Calculations on the etch step (*CH2)SiF(CH3)2 + H2O(g) → *CH3 + SiF(CH3)2(OH)(g) (H2O breaking the last Si-C back bond) on OH-terminated SiO₂(101) (α-cristobalite, single silanols, 4.9 OH nm⁻²) (periodic slab with a lateral area of 1.63 nm²) with r²SCAN+rVV10 yield a highest occupied level of the slab (before the step, relative to vacuum) of -7.63 eV, a lowest unoccupied level of the slab (before the step, relative to vacuum) of -1.11 eV and a change in the cell's outward dipole (at the transition state, from the surface before the step) of -0.19 e Å.
Calculations on S_N-V_Al in wurtzite aluminum nitride (lowest-energy configuration for each charge state) with r2SCAN (remark: not checked against measurements) yield a relaxation volume (charge 0) of 10.7 Å³, a slope of the formation energy with tensile biaxial strain in the (001) plane (charge 0) of -157 meV/%, a slope of the formation energy with tensile strain under uniaxial stress along [100] (charge 0, minimum over orientations) of -79 meV/% and a slope of the formation energy with tensile strain under uniaxial stress along [100] (charge 0, maximum over orientations) of -44 meV/%.
With r2SCAN, we obtain for Mg_Si-Si_C in 4H-silicon carbide (4H polytype, charge -1, C3v symmetry, local vibrational mode: the 4th highest of 4, mostly of atoms other than the defect's Mg, in a phonon gap) a share of the mode's kinetic energy (on a C 2.03 Å from the defect's Mg, the highest in share of 3 such) of 0.21, a share of the mode's kinetic energy (on a C 2.03 Å from the defect's Mg, the 2nd highest in share of 3 such) of 0.18, a share of the mode's kinetic energy (on a C 2.03 Å from the defect's Mg, the 3rd highest in share of 3 such) of 0.15, a share of the mode's kinetic energy (on a C 2.40 Å from the defect's Mg) of 0.13, a share of the mode's kinetic energy (on a Si 2.63 Å from the defect's Mg) of 0.04 and a share of the mode's kinetic energy (on a Si 2.62 Å from the defect's Mg, the higher in share of 2 such) of 0.04.
With HSE06, we obtain for iron hopping between interstitial positions in baddeleyite (zirconium dioxide) (path: the lowest for long-range travel along one line, charge +3) (remark: a change of spin could lower the barrier; a rival form or path lies close; the supercell may bias an open shell's anisotropy; not checked against measurements) a lowest principal value of the saddle's elastic dipole less the ground state's orientation average (positive if it expands the crystal) of -0.3 eV, a middle principal value of the saddle's elastic dipole less the ground state's orientation average (positive if it expands the crystal) of 7.7 eV and a highest principal value of the saddle's elastic dipole less the ground state's orientation average (positive if it expands the crystal) of 19.5 eV.
With r²SCAN+rVV10, we obtain for Zn_4/F-TiN(111) (full F layer on the next N sites) (prior to any reaction with the substrate) (remark: this method missed its lab check; an idealized termination) an energy of the heaped or upright form less the flat-lying form of -0.60 eV.
Calculations on the reaction Rh(C2H4)2(acac)* + H* → Rh(C2H4)2* + Hacac* on Rh(100) (Hacac: acetylacetone (enol), acac: acetylacetonate) with harmonic transition-state theory on rev-vdW-DF2 (remark: this method missed its lab check on barriers; the saddle is only one stage's, and another may be higher; DFT didn't follow the whole path) yield a log10 of the forward rate constant in s⁻¹ (200 °C, per site at unit coverages) of 0.0, a log10 of the forward rate constant in s⁻¹ (300 °C, per site at unit coverages) of 2.5, a log10 of the forward rate constant in s⁻¹ (400 °C, per site at unit coverages) of 4.2 and a log10 of the backward rate constant in s⁻¹ (300 °C, per site at unit coverages) of -4.1.
Calculations on H₃PO₄-assisted hydrolysis of the Si–O bond in the SiO₂ cluster model Si(OSiH₃)₂F-OSiH₃ in aqueous solution (microsolvated by 3 extra waters, 1 mol/L etchant, associative route) with r²SCAN-D4/SMD//B3LYP-D4 (remark: this method missed its lab check) yield a Gibbs energy of the third intermediate relative to the separated reactants (adduct, 25 °C) of 51.1 kJ/mol.
With r²SCAN ΔSCF on HSE06 geometries, we obtain for an O atom (bonded to 2 Ge at 1.74 to 1.80 Å with an angle of 167°; 1.8 Å from the defect's centre; 0.5 Å into the Ge from the interface) at a Ge dangling bond (backed by two Ge and one O) (charge -1; 0.3 Å into the Ge from the interface) in a stack of GeO₂ layer on the (001) surface of germanium (remark: atoms' shifts narrowly missed their lab check; one small model of the interface) a core-level O 1s binding-energy shift (relative to the same atom without the defect) of -0.76 eV.
Calculations on an ordered monolayer of the carboxylic acid C12H25NO2 (R-COOH → RCOO* + H*, R = 11-aminoundecyl, H* on a surface anion) on clean (001) surface of monoclinic WO₃ with optB88-vdW on rev-vdW-DF2 geometries (remark: this kind of calculation missed its lab check; at one density or more, protons moved, so the layer isn't quite the equation's product) yield a packing density with the lowest energy per molecule (out of 1.84 and 3.69) of 3.69 molecules/nm².
With DD-RSH-CAM, we obtain for the Se_F defect in rutile magnesium fluoride (P4₂/mnm) (remark: this method missed its lab check on levels) an emission width at 300 K (hole capture at charge -1) of 0.85 eV.
Calculations on Ca on Ga's site near the interface of Si3N4 on the polar faces of GaN (3.0 Å into the GaN from interface 1, the Ga face, (0001), of GaN against Si3N4) with HISS (remark: one site in one model; the same calculation in HSE06 missed its lab check) yield a transition level above valence band of GaN (0/-1) of 1.01 eV.
With transition-state theory on rev-vdW-DF2 with r²SCAN+rVV10's prefactor, we obtain for a single Zr adatom on the bare anatase TiO₂(101) surface (remark: the same calculation in r2SCAN+rVV10 missed its lab check on barriers; the adatom is metastable, as it's lower once it enters or rearranges the surface) a rate per path of hopping in the easiest direction (25 °C) of 1.7e-17 s⁻¹, a rate per path of hopping in the easiest direction (100 °C) of 1.4e-11 s⁻¹, a rate per path of hopping in the easiest direction (250 °C) of 7.7e-05 s⁻¹ and a rate per path of hopping in the easiest direction (400 °C) of 0.43 s⁻¹.
Calculations on Sn_Hf-Oᵢ in baddeleyite-type hafnia (charge -1, spin 1/2, about C1 symmetry, nucleus: Sn with 7 O at 2.03 to 2.29 Å, part of the defect, 3.62 Å from the atom with the most spin) with DD-PBE0 on HSE06 geometries (remark: this charge is never the stable one) yield a net spin on the atom (in its Voronoi cell) of 0.000 electrons.
With DD-RSH-CAM, we obtain for the Cᵢ defect in Zn₂SnO₄ (zinc orthostannate) (P4₁22) (remark: a lower state may be missing; the host's gap may be too wide; this method missed its lab check) a transition level above valence band (+4/+2) of 3.29 eV, a transition level below conduction band (+4/+2) of 1.49 eV, a transition level above valence band (+2/0) of 4.24 eV and a transition level below conduction band (+2/0) of 0.54 eV.
Calculations on a (001) BaTiO₃/BaSnO₃ perovskite SL (2 and 2 cation planes in turn, stress-free, space group Amm2, pseudocubic axes a ≤ b) with PBEsol on r²SCAN+rVV10 geometries (remark: not checked against measurements) yield a mean Born effective charge of Ba along a of 2.80 e, a mean Born effective charge of Ba along b of 2.80 e, a mean Born effective charge of Ba along c of 2.75 e, a mean Born effective charge of Ti along a of 5.49 e, a mean Born effective charge of Ti along b of 5.49 e and a mean Born effective charge of Ti along c of 5.87 e.
With r2SCAN, we obtain for an O₂Si≡Si• centre near the SiO₂/Si(001) interface, model 2 (0.9 Å into the amorphous SiO2 from interface 1, total charge +1, reaction: Si-F → bare Si + F in a nearby bond) (remark: one path at one site in one model; the bonds that change differ from those named; not checked against measurements) an energy of the final state relative to the neutral passivated site alone and a hole at the valence edge of Si of 1.07 eV.
Calculations on the pre-reactive complex for the protonolysis reaction Ga(C₂H₅)(OH)₂ + H₂O → Ga(OH)₃ + C₂H₆ in the gas phase (total electron spin 0) with ωB97X-D3(BJ) yield a Ga-C distance (bond that the reaction breaks) of 1.95 Å, a Ga-C Mayer bond order (bond that the reaction breaks) of 1.03, a H-O distance (bond that the reaction breaks) of 0.97 Å, a H-O Mayer bond order (bond that the reaction breaks) of 0.94, a Ga-O distance (bond that the reaction forms) of 2.16 Å and a Ga-O Mayer bond order (bond that the reaction forms) of 0.36.
Calculations on the conversion of surface-bound HCOOH to surface-bound COOH and one H adatom on Ir(211) with acac preadsorbed at an areal density of 1.6 nm⁻² (1.82 nm² cell, acac: acetylacetonate) with rev-vdW-DF2 (remark: not checked against measurements; the layer rearranges into a lower form than its reference; the layer has a lower arrangement that the search missed; the search may have missed a lower arrangement of the layer) yield a reaction energy (each species adsorbed separately) of -1.21 eV.
Calculations on H₂* dissociation to 2 H* on CoSi₂(111) (Si-terminated, 9.9 Cl/nm² precoverage) (simulation cell of 1.12 nm² in the surface plane) with harmonic transition-state theory on RPBE//rev-vdW-DF2 (remark: the surface itself rearranges; the layer rearranges into a lower form than its reference; the layer has a lower arrangement that the search missed; the barrier may be too high, as the path starts above the reactants' lowest state; counts from the reactant's rearranged layer; the top may be too high, as its layer is in a higher form than the reactant's; may include a further rebuilding of the surface; DFT didn't follow the whole path) yield a log10 of the forward rate constant in s⁻¹ (200 °C) of -11.0, a log10 of the forward rate constant in s⁻¹ (300 °C) of -7.2 and a log10 of the forward rate constant in s⁻¹ (400 °C) of -4.5.
Calculations on substitutional In on the Ti site at the maximum of the generalized stacking fault energy (GSFE) curve for 1/3[1̄21̄0] slip on the (101̄0) plane in Ti (titanium) (P6₃/mmc) with RPBE on r²SCAN geometries (remark: not checked against measurements) yield a segregation energy (on the site nearest the fault plane, negative if bound) of -0.123 eV and a segregation energy (on the lowest site near the fault, negative if bound) of -0.203 eV.
With LDA, we obtain for wurtzite GaN with Mg on 12.5% of the cation sites and W on 4.17% of the cation sites (stress-free, one quasi-random Ga40Mg6W2N48 cell, single domain) (remark: the same calculation in r2SCAN+rVV10 missed its lab check) a piezoelectric constant d33 of 4.4 pm/V, a piezoelectric constant d31 of -2.0 pm/V, a piezoelectric constant d15 of -3.4 pm/V and a piezoelectric constant d33,f of a clamped film (along c) of 3.15 pm/V.
Calculations on molybdenum interstitial in amorphous Hf₂Si₂O₅N₂ (q = 0, cell-to-cell mean) with r2SCAN (remark: a learned potential made the glass) yield a Bader charge of Mo (at the start of migration) of 0.95 e, a net spin moment (at the start of migration) of 1 μB, a distance from Mo to its nearest atom (at the start of migration) of 2.06 Å and a strain energy of the glass (at the start of migration) of 3.79 eV.
Calculations on the wet-etch step in which aqueous HF₂⁻ breaks the Ge-Si bond of the SiGe cluster model Ge(SiH₃)(OH)₂-SiH₃ (microsolvated by 6 extra waters, 1 mol/L etchant, associative route) with LC-ωPBE-D3(BJ)/SMD//B3LYP-D4 (remark: this method missed its lab check; no saddle was found, so a constrained structure stands in for it) yield a Gibbs energy of the first transition state relative to the separated reactants (Ge-F forms, 25 °C) of 61.5 kJ/mol.
With r²SCAN-D4//ωB97X-D3(BJ), we obtain for gaseous ScCp2H (name: bis(cyclopentadienyl)hydridoscandium) (remark: not checked against measurements) a vertical ionization energy of 8.24 eV, an adiabatic ionization energy (the cation is rearranged) of 6.76 eV, an adiabatic electron affinity of 0.42 eV and an anion vertical detachment energy of 0.44 eV.
Calculations on C_Ge-N_Ge in diamond-cubic germanium (net spin moment: 1 μB for charge -2, 0 μB for charge -3) with DD-r²SCAN (remark: it has rearranged away from the named sites; one charge is never the lowest (negative U); depends on the cell's size) yield a mass-weighted displacement ΔQ between the charge states (-2/-3) of 2.54 amu^½ Å and a largest displacement of an atom between the charge states (-2/-3) of 0.12 Å.
With PBEsol, we obtain for Ti-doped orthorhombic Pbcn HfO₂ with 12.5% of cation sites doped (in-plane cell vectors of the polar phase's (001) plane scaled by -2% biaxial strain, own orientation of lowest energy, one special quasi-random Hf₂₈Ti₄O₆₄ cell) (remark: not checked against measurements) a shortest edge of the pseudocubic cell of 4.878 Å, a middle edge of the pseudocubic cell of 5.104 Å and a longest edge of the pseudocubic cell of 5.689 Å.
Calculations on tantalum diffusion along the (101̄3)[12̄10] symmetric tilt grain boundary in hexagonal close-packed ruthenium with RPBE (remark: the same calculation in r2SCAN missed its lab check) yield an activation energy including any defect formation (along [1-210]) of 3.25 eV, an activation energy including any defect formation (along [30-3-2]) of 4.71 eV, an activation energy in the easiest direction minus the bulk's of -1.50 eV and an activation energy in the easiest direction minus the bulk's, plus the segregation energy of -2.04 eV.
With rev-vdW-DF2, we obtain for the reaction Al(C2H5)2(EtCp)* → Al(C2H5)2* + (EtCp)* on Al-terminated NiAl(100) (remark: this method missed its lab check) an energy of the transition state relative to the gas-phase reactant of -2.28 eV.
Calculations on Li_Ga-Hᵢ in wurtzite gallium nitride (P6₃mc) (charge +1, spin 1, about Cs symmetry, nucleus: Ga with 4 N at 1.91 to 1.96 Å, 3.84 Å from the atom with the most spin, mean of 2 alike) with HSE06 (remark: the isotropic part lacks core polarization) yield a principal ⁶⁹Ga hyperfine value (smallest in size) of -5.66 MHz, a principal ⁶⁹Ga hyperfine value (middle in size) of -7.28 MHz and a principal ⁶⁹Ga hyperfine value (largest in size) of -7.60 MHz.
With ωB97M-V/SMD//B3LYP-D4 with 12 explicit outer waters, we obtain for the aqueous equilibrium [Cu(H2PO4)2(H2O)3] + H2PO4⁻ ⇌ [Cu(H2PO4)3(H2O)2]⁻ + H2O (ligand, in any protonation state: phosphate) (remark: this method missed its lab check; the method's mean absolute error on like measurements is 2.5 log units; a species may have a lower form) a log10 of the binding constant at 25 °C of 2.0 and a standard Gibbs energy of reaction at 25 °C of -11.6 kJ/mol.
With RPBE//rev-vdW-DF2, we obtain for the reaction Ti(CH3)Cl3* → Ti(CH2)Cl3* + H* on Al-terminated Al3Ti(110) precovered with 5.7 C2H5 per nm² (1.4 nm² cell) (remark: an adsorbed state may be short-lived; the layer rearranges into a higher form than its reference, and a lower one may exist; a lower path may have been missed; the reactant is unbound in this method, so this means little) an activation barrier from the adsorbed reactant of 3.39 eV.
Calculations on the Bi_Ta defect in TaB₂ (tantalum diboride) (P6/mmm) with RPBE on r²SCAN geometries (remark: not checked against measurements) yield a solution energy (against bulk Bi and bulk Ta) of 8.18 eV.